BaInSiH in P3m1; PET-OMAD-S (machine-learned potential); Hill shear modulus 32.38 GPa; Young's modulus (Voigt–Reuss–Hill average) 78.65 GPa; elastic stiffness coefficient c11 110.9 GPa; elastic stiffness coefficient c12 34.10 GPa; elastic stiffness coefficient c13 25.45 GPa; elastic stiffness coefficient c33 52.32 GPa
tetragonal RbNaLi2Se2 in P4mm; PET-OMat-S (machine-learned potential); Hill shear modulus 10.60 GPa; Young's modulus (Voigt–Reuss–Hill average) 26.92 GPa; elastic stiffness coefficient c11 47.85 GPa; elastic stiffness coefficient c12 3.00 GPa; elastic stiffness coefficient c13 11.93 GPa; elastic stiffness coefficient c33 27.83 GPa
monoclinic Y6In2GaP3 in C2/m; PET-OMat-S (machine-learned potential); Hill shear modulus 34.37 GPa; Young's modulus (Voigt–Reuss–Hill average) 86.34 GPa; highest Gamma-point phonon wavenumber of the calculated cell 304.0 cm^-1; alloy formation enthalpy from the R-3m parent compounds Y2InP and Y2GaP 10.70 meV per atom; Poisson's ratio (Voigt–Reuss–Hill average) 0.256; longitudinal sound speed in the polycrystalline material 4.586 km/s
cubic ordered HgTe0.25Se0.75 in P-43m; Stillinger-Weber (force field); Hill shear modulus 17.40 GPa; Young's modulus (Voigt–Reuss–Hill average) 46.68 GPa; highest Gamma-point phonon wavenumber of the calculated cell 210.7 cm^-1; alloy formation enthalpy from the F-43m parent compounds HgTe and HgSe 6.603 meV per atom; Poisson's ratio (Voigt–Reuss–Hill average) 0.341; longitudinal sound speed in the polycrystalline material 2.965 km/s
Ra3BaO4 in Cmmm; PBEsol; Hill shear modulus 33.44 GPa; Young's modulus (Voigt–Reuss–Hill average) 86.75 GPa; Poisson's ratio (Voigt–Reuss–Hill average) 0.297; longitudinal sound speed in the polycrystalline material 3.760 km/s; transverse acoustic velocity v_T in polycrystalline form 2.020 km/s
NaGaGeSe3S in P1; PET-OMAD-S (machine-learned potential); Hill shear modulus 10.76 GPa; Young's modulus (Voigt–Reuss–Hill average) 27.70 GPa; highest Gamma-point phonon wavenumber of the calculated cell 366.7 cm^-1; alloy formation enthalpy from the I-4 parent compounds NaGaGeS4 and NaGaGeSe4 -0.553 meV per atom; Poisson's ratio (Voigt–Reuss–Hill average) 0.287; longitudinal sound speed in the polycrystalline material 3.045 km/s
monoclinic SnSbAs2 in Cm; PET-OMAD-S (machine-learned potential); Hill shear modulus 19.56 GPa; Young's modulus (Voigt–Reuss–Hill average) 52.18 GPa; Poisson's ratio (Voigt–Reuss–Hill average) 0.334; longitudinal sound speed in the polycrystalline material 3.426 km/s; transverse acoustic velocity v_T in polycrystalline form 1.712 km/s; θ_D^el 197.4 K
tetragonal NbAu3 in P4/mmm; PET-MAD-S 1.6 (machine-learned potential); Hill shear modulus 38.41 GPa; Young's modulus (Voigt–Reuss–Hill average) 105.3 GPa; elastic stiffness coefficient c11 208.2 GPa; elastic stiffness coefficient c12 115.0 GPa; elastic stiffness coefficient c13 106.3 GPa; elastic stiffness coefficient c33 163.9 GPa
rhombohedral Ga2Al5As4Sb3 in R3m; N12; Hill shear modulus 36.36 GPa; Young's modulus (Voigt–Reuss–Hill average) 91.36 GPa; elastic stiffness coefficient c11 115.4 GPa; elastic stiffness coefficient c12 38.99 GPa; elastic stiffness coefficient c13 31.60 GPa; elastic stiffness coefficient c33 127.1 GPa
monoclinic Mg4BeCdTe6 in Cm; PET-OMat-S (machine-learned potential); Hill shear modulus 14.44 GPa; Young's modulus (Voigt–Reuss–Hill average) 38.31 GPa; highest Gamma-point phonon wavenumber of the calculated cell 399.7 cm^-1; alloy formation enthalpy from the P31m parent compounds Be5CdTe6 and Mg5CdTe6 15.46 meV per atom; Poisson's ratio (Voigt–Reuss–Hill average) 0.327; longitudinal sound speed in the polycrystalline material 3.665 km/s
tetragonal Ba4Zr3O10 in I4/mmm; MACE-MPA-0 (machine-learned potential); Hill shear modulus 67.46 GPa; Young's modulus (Voigt–Reuss–Hill average) 171.8 GPa; elastic stiffness coefficient c11 240.4 GPa; elastic stiffness coefficient c12 67.79 GPa; elastic stiffness coefficient c13 73.05 GPa; elastic stiffness coefficient c33 229.4 GPa
orthorhombic BaCa4Bi2O2 in Pmm2; MACE-MPA-0 (machine-learned potential); Hill shear modulus 21.78 GPa; Young's modulus (Voigt–Reuss–Hill average) 55.83 GPa; highest Gamma-point phonon wavenumber of the calculated cell 390.8 cm^-1; Poisson's ratio (Voigt–Reuss–Hill average) 0.281; longitudinal sound speed in the polycrystalline material 3.776 km/s; transverse acoustic velocity v_T in polycrystalline form 2.083 km/s